Computed values

formula, symmetry, case, method, remark, result, expt.
Sm2Bi4O9, "Ibam, orthorhombic", -, DFT-LDA, -, enthalpy of formation -2.22 eV atom⁻¹, -
Sc2Au, "Pnma, orthorhombic", -, r2SCAN meta-GGA, -, enthalpy of formation -0.71 eV atom⁻¹, -
Th2SbN2, "I4/mmm, tetragonal", -, r2SCAN meta-GGA, -, D_calc 8.94 g/cm^3; E_coh 6.55 eV atom⁻¹; N(E_F) 0.18 per eV per atom, "density 9.17 g/cm³ (U2N2Sb type, X-ray density)"
diamond (C) crystal grown at a temperature of 1700 °C with 10^20.1 boron atoms per cubic centimeter, -, -, "HSE (25% exact exchange, 33% in cubic BN) defect energies in mass action", -, log₁₀ of the hole density in cm⁻³ 19.01; common logarithm of the solubility per cubic centimeter 19.82; solute supersaturation Δμ 0.217 eV, -
BaV2As2, I4/mmm, (001) surface, r2SCAN meta-GGA, -, surface energy σ 0.71 J m⁻², -
"3C-BN (30 µm thick, doping 2e15 cm⁻³)", -, -, "PBE bands corrected to HSE06 with PBE electron-phonon scattering, in energy-diffusion and device equations", -, BV 8920 V, -
Th2TlC2Te2, "C2/m, monoclinic", -, r2SCAN+rVV10, -, volume per atom 26.0 Å³ per atom, -
Pd7InPo2, "I4/mmm, tetragonal", -, r2SCAN meta-GGA, -, enthalpy of formation -0.32 eV atom⁻¹, -
20 µm wurtzite AlGa3N4 layer with a doping concentration of 2.4×10¹⁶ cm⁻³, -, -, Band-to-band tunnelling model with HSE06 gap and PBE momentum matrix elements, -, log₁₀ tunnelling current density at breakdown -13.2 A/cm², -
+0.3%-strained Si with Al concentration 4×10¹³ cm⁻³, -, -, VASP (PBEsol), the next with an even envelope, separation from the next energy level 20.1 meV, -
PtBeSi, "Pnma, orthorhombic", (011)-oriented surface, r2SCAN meta-GGA, -, work function 4.87 eV, -
In2SiSe3, "P-1, triclinic", -, r2SCAN+rVV10, -, D_calc 4.96 g/cm^3; E_hull (compound itself excluded from the hull) 149 meV per atom; E_coh 3.47 eV atom⁻¹, -
Na3TaTe4, "P-43m, cubic", -, HSE06 hybrid DFT, -, computed minimum vertical gap between the valence and conduction bands 2.86 eV, -
Ag-doped ZnO (10^15 cm⁻³) grown at 1100 °C with an anion share of 1, -, -, VASP (PBEsol with hybrid band edges), -, acceptor level above the valence band maximum 1.80 eV, -
"GaN–AlN alloy (48% AlN) doped with Mg to 10^15.2 cm⁻³, grown at 1400 °C, anion share 1 and a hydrogen partial pressure of 10^0 bar, with a post-growth anneal at 900 °C", -, -, VASP (PBEsol), "hydrogen from H2 or its compound with the anion, whichever gives it the lower chemical potential", acceptor level above the valence band maximum 0.234 eV, -
NaSiBO4, "P63, hexagonal", -, r2SCAN meta-GGA, -, enthalpy of formation -2.70 eV atom⁻¹, -